Calculated properties

With r2SCAN+rVV10, we obtain for the reaction Ba* + F* + C2H6(g) → Ba(C2H5)* + HF(g) at a top Ba atom (originally bonded to 7 F) on BaF2(111) facet (A = 1.48 nm² per surface cell) (remark: not checked against measurements) a ΔE of ligand uptake of 3.26 eV.
Calculations on an O atom (bonded to 3 Ga; 2.82 Å from the defect) at an O vacancy holding one H (charge -1; as H on metal; the missing O was bonded to 2 Ga and 1 Zn; nearest metals Ga at 1.6 Å, Zn at 2.0 Å, Ga at 2.9 Å, Zn at 3.0 Å and Zn at 3.3 Å) in amorphous Ga-Zn-O with Ga:Zn = 1:5 with HSE06 on r2SCAN geometries (remark: such values missed their lab check; a learned potential made the glass; metals trap two of the electrons, and in HSE06 such forms are almost never as stable as charge +1) yield a C_Q (e²qQ/h) of ¹⁷O of 5.96 MHz.
With RPBE on r2SCAN geometries, we obtain for solute Sb atoms in Si2 Ti1 (Cmcm, No. 63) (Δμ_i ≤ 0 and vacancy E_f ≥ 0 as the only bounds on the rich limits, no limits from other compounds) (remark: not checked against measurements) an equilibrium E_a for interstitial diffusion from the ground-state site, Ti-rich of 7.22 eV and an equilibrium E_a for interstitial diffusion from the ground-state site, Si-rich of 6.53 eV.
Calculations on Au in an interstitial position (Au_i) in cubic CaF2 with r²SCAN yield a Bader charge of the Au atom in charge state +1 of 0.60 e.
Calculations on gaseous GaMe2(OH2) (name: aquadimethylgallium) with binary-encounter-Bethe (BEB) theory on G0W0 levels//ωB97X-D3(BJ) (remark: not checked against measurements) yield a total electron-impact ionization cross section Q_ion(8 eV) of 0.340 Å², a total electron-impact ionization cross section Q_ion(10 eV) of 0.830 Å², a total electron-impact ionization cross section Q_ion(12 eV) of 1.45 Å², a total electron-impact ionization cross section Q_ion(15 eV) of 2.85 Å², a total electron-impact ionization cross section Q_ion(20 eV) of 5.65 Å² and a total electron-impact ionization cross section Q_ion(30 eV) of 9.53 Å².
With LAK on r2SCAN geometries, we obtain for heavily doped InGaZnO4 (R3m) in which 1.4×10²¹ lanthanum atoms per cm³ replace 11.1% of the gallium atoms (crystalline, Ga and Zn in distinct layers, ordered neutral dopants, lattice constants fixed at pristine r2SCAN values, SOC neglected) (remark: not checked against measurements) a scattering potential of the dopant for conduction electrons (product of cell volume and r.m.s. matrix element, wave vector change 0.73 Å⁻¹, 1.51 eV from the band edge) of 54 eV Å³.
With r2SCAN+rVV10 on r2SCAN geometries, we obtain for one impact of a neutral 25 eV Cl atom on F-terminated Si(100)-(2×1) (one F per dimer atom) (straight down the normal, aimed 1.31 Å off the Si atom sitting 2.5 Å below the top and 0.63 Å off the Si atom sitting 3.9 Å below the top, slab at 0 K, at the point of strongest force on the projectile) (remark: not checked against measurements; one trajectory, not a mean) a potential energy V (zero for the slab at rest with the projectile far away) of 10.77 eV.
With transition-state theory with Eckart tunneling on ωB97M-V//ωB97X-D3(BJ), we obtain for the gas-phase oxidative addition RhCl(PF3) + HF → RhHClF(PF3) (remark: this method missed its lab check on rates; needs a change of spin, so may be far slower; another path, which needs no crossing of spins, may set the rate; may be far slower at low pressure) a common logarithm of the limiting high-pressure reaction probability per collision via the singlet route at 100 °C of -9.1, a common logarithm of the limiting high-pressure reaction probability per collision via the singlet route at 200 °C of -8.1, a common logarithm of the limiting high-pressure reaction probability per collision via the singlet route at 300 °C of -7.4 and a common logarithm of the limiting high-pressure reaction probability per collision via the singlet route at 400 °C of -6.9.
Calculations on [Ti(H2PO4)(OH)(H2O)4]⁺ in aqueous solution (octahedral, doublet, ligand bound by 1 phosphoryl O, protonated at phosphoryl O ×2; ligand, in any protonation state: phosphate) with B3LYP-D4/C-PCM with no outer waters yield an O–H bond length for the most positively charged H of 0.973 angstrom, a vibrational ZPE of 391.5 kJ mol⁻¹ and a coordination number of Ti of 6.
With PBEsol on r2SCAN geometries, we obtain for Ta on Al's site in Ti2AlN (P63/mmc) (remark: not checked against measurements) a solution energy of Ta relative to bulk Ta and bulk Al of 1.36 eV.
Calculations on a PKA on the P sublattice of In1 P1 (F-43m, No. 216) (E_PKA = 10.9 eV, single run, coordination 4 In, 144-atom box, 0 K, recoil angle ≈3° to [100] and 52° to a PKA-to-neighbor bond vector, impact parameter b = 1.9 Å for In 4.5 Å ahead) with r2SCAN molecular dynamics yield a final N_vac(In) of 0.00, a final N_vac(P) of 1, a final count of defect atoms (interstitials + shifted atoms + antisites) of 2, a number of replacement atoms (excluding antisites) of 0.00 and a final PKA displacement of 6.5 angstrom.
Calculations on a vacuum-separated HfO2 (101) slab containing 8 cation planes and constructed from the nonpolar orthorhombic structure (space group Pbcn) (hkl in the 4.9 × 5.7 × 5.2 Å cell setting, 3 H2O/41 Å² adsorbed on each face) with PBEsol on r2SCAN+rVV10 geometries (remark: the same calculation in r2SCAN+rVV10 missed its lab check; the bare film is only metastable) yield an average adsorption energy E_ads per H2O molecule, referenced to the clean slab (negative if favourable) of -1.475 eV.
With DD-PBE0 on HSE06 geometries, we obtain for Si on N's site next to Si on N's site in beta-Si3N4 (P63/m) (charge -1, spin 1/2, on the N site with 3 Si at a mean 1.73 Å and the N site with 3 Si at a mean 1.73 Å, about C1 symmetry, nucleus: Si with 3 N at 1.73 Å and 1 Si at 2.19 Å, 3.81 Å from the atom with the most spin) (remark: this charge is never the stable one; the isotropic part lacks core polarization) an isotropic hyperfine constant a(²⁹Si) of -36.7 MHz and an anisotropic ²⁹Si hyperfine constant b (A∥ = a + 2b) of -1.83 MHz.
Calculations on the band of the O-H stretch of weakly hydrogen-bonded OH bonded to Si (the lower in wavenumber of 2 such; 3 modes per cell) at the reacting site before the step O-SiMe3* + WF6 → O-WF5* + SiMe3F (earlier: SiMe3(NMe2) binds at O-H and loses NMe2 as HNMe2) on hydroxylated (101) face of α-cristobalite SiO2 with 4.9 OH nm⁻² present as single silanols (A_cell = 1.6 nm²) with rev-vdW-DF2 yield an average interatomic distance in the bonds that stretch of 0.981 angstrom.
With ωB97M-V/SMD//B3LYP-D4 with no outer waters, we obtain for the aqueous conversion of [Zn(C4H13N3)(H2O)3]²⁺ (octahedral, singlet, ligand bound by 3 amine N) to [Zn(C4H13N3)(H2O)2]²⁺ (trigonal bipyramidal, singlet, ligand bound by 3 amine N) (balanced by liquid water; ligand, in any protonation state: diethylenetriamine) (remark: not checked against measurements) a standard ΔG at 25 °C of -10.1 kJ mol⁻¹.
Calculations on antipolar orthorhombic (Pbca) ZrO2 with Al on 12.5% of the cation sites and Mo on 6.25% of the cation sites (stress-free, one quasi-random Zr26Al4Mo2O64 cell) with PBEsol (remark: not checked against measurements) yield a calculated energy band gap (counting any defect levels) of 1.94 eV.
Calculations on Cu on In's site in InAlP2 (P-4m2) with HSE06 (remark: this charge state isn't settled) yield a d_NN(Cu–P) at q = +1 of 2.34 angstrom and an off-center distance of the Cu dopant, charge state +1 of 0.01 angstrom.
Calculations on the reaction H2* → 2 H* on Ni-terminated δ-Ni2Si(100) (axes b < a < c) precovered with 11.5 H per nm² (lateral cell area: 1.05 nm²) with harmonic transition-state theory on optB88-vdW//rev-vdW-DF2 (remark: the same calculation in rev-vdW-DF2 missed its lab check on clean surfaces' barriers) yield a log10 of the forward rate constant in s⁻¹ at 200 °C of 7.6, a log10 of the forward rate constant in s⁻¹ at 300 °C of 8.5, a log10 of the forward rate constant in s⁻¹ at 400 °C of 9.2, a log10(k_rev/s⁻¹) at 300 °C, per site at unit coverages of 13.1 and a log10 γ (reaction probability per gas-phase collision with the surface, no blocking by the layer, 300 °C) of -5.2.
With HSE06 at r2SCAN's lattice, we obtain for Si on Zr's site next to a vacancy of O in monoclinic ZrO2 (P21/c) (charge +2, at a 4-fold site of O and a 3-fold site of O, C1 symmetry, local vibrational mode: the 2nd highest of 2) (remark: its lab check passed, but had no case like this; may lie within the host's longitudinal optical band) a harmonic frequency of 838 cm-1.
Calculations on atomic F adsorbed on Al/Cu-terminated η2-CuAl(001) (axes b < c < a) with r2SCAN+rVV10//rev-vdW-DF2 (remark: the same calculation in rev-vdW-DF2 missed its lab check on binding energies) yield an adsorption Gibbs free energy ΔG_ads(T, p) at T = 200 °C and p = 10 Pa, harmonic approximation of -4.67 eV, an adsorption Gibbs free energy ΔG_ads(T, p) at T = 300 °C and p = 10 Pa, harmonic approximation of -4.47 eV and an adsorption Gibbs free energy ΔG_ads(T, p) at T = 400 °C and p = 10 Pa, harmonic approximation of -4.26 eV.
With r2SCAN+rVV10//rev-vdW-DF2, we obtain for SiHCl2* on Ni/Si-terminated NiSi(111) bearing 0.6 pre-adsorbed 1,4-diisopropyl-1,4-diazabutadiene (iPr-dad) molecules per nm² (1.54 nm² cell, iPr-dad: 1,4-diisopropyl-1,4-diazabutadiene) (remark: the same calculation in rev-vdW-DF2 missed its lab check on clean surfaces; the clean surface's cell may differ in width) a weakening of adsorption relative to the clean surface (positive if weaker) of -0.16 eV.
With rev-vdW-DF2, we obtain for solid Co(C12H15Si)(cod) (C12H15Si has SMILES C[Si](C)(C)[c-]1ccc2ccccc21) (molecular crystal, space group Pbca, Z = 8) (remark: this method missed its lab check on differences between like compounds; this functional's sublimation energies depend on the pseudopotentials) a sublimation energy excluding zero-point and thermal contributions of 124.1 kJ mol⁻¹, an estimated sublimation enthalpy ΔH_sub at 298 K (static ΔE_sub − 2RT) of 119.1 kJ mol⁻¹, a ΔE (crystal → unrelaxed gas-phase molecules) of 125.7 kJ mol⁻¹ and a conformational energy change from the in-crystal to the relaxed gas-phase geometry of -1.6 kJ mol⁻¹.
Calculations on an O atom (bonded to 3 Ga; 2.77 Å from the defect) at interstitial H (charge +1; as a hydroxyl; nearest metals Ga at 2.3 Å, Ga at 2.4 Å, Ga at 2.4 Å, Ga at 2.5 Å and Ga at 2.9 Å) in amorphous form of Ga2O3 with LAK on r2SCAN geometries (remark: such values missed their lab check; a learned potential made the glass) yield a C_Q (e²qQ/h) of ¹⁷O of 5.60 MHz.
Calculations on the reaction CFO* → CO* + F* on Pt(111) with harmonic transition-state theory on optB88-vdW//rev-vdW-DF2 (remark: the same calculation in rev-vdW-DF2 missed its lab check on barriers) yield a log10 of the forward rate constant in s⁻¹ at 200 °C of 9.8, a log10 of the forward rate constant in s⁻¹ at 300 °C of 10.3, a log10 of the forward rate constant in s⁻¹ at 400 °C of 10.7 and a log10(k_rev/s⁻¹) at 300 °C, per site at unit coverages of 8.8.
Calculations on Ca migration by the vacancy mechanism in NiAl (Pm-3m) (on Al's site, paired with a vacancy of Al, rich limits set by the pure elements or spontaneous vacancies, ignoring other compounds) with r²SCAN (remark: this method missed its lab check; diffusion in real samples may be far faster) yield an activation energy of diffusion with equilibrium vacancies, Ni-rich of 2.70 eV and an activation energy of diffusion with equilibrium vacancies, Al-rich of 3.75 eV.
Calculations on the F-43m phase of AlP with Zn-for-Al substitution at 6.25% of the Al positions (doping level 1.5×10²¹ cm⁻³) (periodically repeated neutral dopants, lattice constants fixed at the undoped r2SCAN values, no SOC) with r²SCAN (remark: not checked against measurements) yield a doping-induced shift of the lowest sublevel of the split valence band edge of -0.546 eV, a spectral weight carried by the lowest component of the split valence band maximum of 9 %, a doping-induced shift of the second-lowest VBM-derived level of 0.190 eV and a spectral weight carried by the second-lowest component of the split valence band maximum of 89 %.
Calculations on oxygen-vacancy–chlorine complex near the interface of an amorphous HfO2 film on amorphous SiO2 (at a depth of 1.2 Å in amorphous HfO2 from interface 1) with HSE06 (remark: one site in one model; not checked against measurements) yield an E_b(Cl) at constant q = 0 (vs. free Cl atom, E_b > 0 means bound) of 3.63 eV and a binding energy of Cl relative to a free Cl atom (positive if bound), Fermi level at the CBM of amorphous HfO2 of 4.48 eV.
Calculations on the step H2* + F* → HF* + H* on Si-terminated HfSi(210) with axes ordered b < c < a with harmonic transition-state theory on rev-vdW-DF2 (remark: this method missed its lab check on barriers) yield a 200 °C forward rate constant per site at unit coverages, log10(k/s⁻¹) of -4.4, a 300 °C forward rate constant per site at unit coverages, log10(k/s⁻¹) of -1.6, a 400 °C forward rate constant per site at unit coverages, log10(k/s⁻¹) of 0.5 and a log10(k_rev/s⁻¹) at 300 °C, per site at unit coverages of 10.0.
Calculations on dissolved V in TaSi2 (P6222) (rich limits set by the pure elements or spontaneous vacancies, ignoring other compounds) with optB86b-vdW on r2SCAN geometries (remark: not checked against measurements) yield an equilibrium E_a for interstitial diffusion from the ground-state site, Ta-rich of 4.78 eV and an equilibrium E_a for interstitial diffusion from the ground-state site, Si-rich of 6.14 eV.
Calculations on the second transition state in the aqueous cleavage of the Hf-N bond of Hf(OH)3-NH2 (a cluster model of the oxidised surface of a nitride of Hf) by HF2⁻ (3 further explicit waters, etchant at 1 mol/L, a path on which the metal first binds the new group; at this point: Hf-F forms) with ωB97M-V/SMD//B3LYP-D4 yield a Hf-F WBO (bond being formed) of 0.12.
Calculations on Fe migration by the interstitial mechanism in wurtzite GaN (P63mc) (path: the lowest for long-range travel within one plane, charge +1) with HSE06 (remark: a rival form or path lies close; the supercell may bias an open shell's anisotropy; a loosely converged saddle; not checked against measurements) yield a strain derivative of the migration barrier for biaxial strain in the (001) plane (tensile positive) of 11 meV/%, a minimum strain derivative of the migration barrier over orientations, uniaxial stress along [100] (tensile strain positive) of -23 meV/% and a highest change in migration barrier per unit tensile strain over all orientations, uniaxial stress along [100] of 45 meV/%.
Calculations on polar orthorhombic (Pca21) Hf0.5Zr0.5O2 with Be on 3.12% of the cation sites and compensating vacancies on 1.56% of the O sites ((111) layer under equibiaxial strain of 0%, one Zr16Hf15BeO63 special quasi-random cell, domain-wall-free polarization reversal through the tetragonal phase) with PBEsol (remark: not checked against measurements; the tetragonal structure is distorted) yield an energy barrier for polarization reversal of 41.0 meV per formula unit, an energy of the polarization-reversed state with respect to the starting state, for a fixed dopant arrangement of 16.4 meV per formula unit and a P_sp (half the switching charge along c) of 47.3 μC cm⁻².